DFT results

Within DFT-PBEsol, orthorhombic Ti2CaO4 in Cmcm, #63 is found to have a ΔEf of -3.07 eV per atom.
ilmenite-type VCuO3 in R-3, #148 was studied in DFT-r2SCAN, where its density equals 5.47 g/cm³, its signed distance to the hull of all other phases (positive above) equals -4 meV/atom and its cohesive energy per atom equals 5.33 eV per atom.